## tetragonal BTO (P4mm, no. 99), Si dopant on a Ti site
DD-RSH-CAM results
remark: the perfect host is probably unstable at 0 K
d_min(Si–O), q = +2: 1.64 Å
silicon displacement from the lattice site in the +2 charge state: 0.52 Å
d_min(Si–O), q = 0: 1.63 Å
silicon displacement from the lattice site in the 0 charge state: 0.50 Å

## aqueous [NbOF4(OH)]²⁻ ion, octahedral, S = 0
ωB97M-V/SMD//B3LYP-D4 with no outer waters results
net atomic charge of niobium from intrinsic atomic orbitals: 1.93 e
⟨q_IAO⟩ of the F ligands: -0.65 e
IAO charge on the hydroxide ligand: -0.50 e
IAO partial charge on the oxo oxygen: -0.81 e
IAO charge on the most positive H: 0.388 e